Computed values

one HCl molecule on free-standing monolayer 1H-MoS2 with a vacancy of one Mo and all its six S neighbours, dissociated and chemisorbed by r2SCAN+rVV10 (remark: one such state, which may not be the lowest) -> computed band gap at Γ for a periodic sheet of 74 atoms 0.27 eV